Computed values

Crystal, Symmetry, Case, Method, Result
Zn₂STe, "P4̄m2, tetragonal", "biaxial ε∥ = +1.5%, (001) plane", HSEsol, calculated Eg (direct) 1.835 eV
ZrWC₂ (zirconium tungsten carbide), "P6̄m2, hexagonal", -, DFT-PBEsol, E_f -0.5 eV/atom